Computed values

optB88-vdW//rev-vdW-DF2 gives the reaction BH3* + F* → BH2* + HF* on Ru(0001) precovered with 11.8 F per nm² (1.02 nm² cell) (remark: not checked against measurements; an adsorbed state may be short-lived) an energy of reaction with all species adsorbed separately of -0.91 eV.

optB88-vdW//rev-vdW-DF2 gives the reaction CH2CHCHCH2* → CH2CHCCH2* + H* on Rh(211) precovered with 5.6 O per nm² (1.07 nm² cell) (remark: not checked against measurements; the layer rearranges into a higher form than its reference, and a lower one may exist; the search may have missed a lower arrangement of the layer) an energy of reaction with all species adsorbed separately of 0.73 eV.